Simulation summary

Compound; Symmetry; Functional; Remark; ZnSbI–ZnPI mixing energy (Cmcm endmembers as reference) [meV per atom]
Zn4SbP3I4; Cm; r2SCAN+D3(BJ); doubtful: it includes the strain energy of another functional's geometry; -4.504